DFT results

Sc2BiY5O12 in P1
functional: DFT-r2SCAN
average nearest-neighbor distance around Bi (CN = 6): 2.377 Å

BiYLa3Sb3 in Amm2
functional: DFT-r2SCAN
average nearest-neighbor distance around Bi (CN = 6): 3.270 Å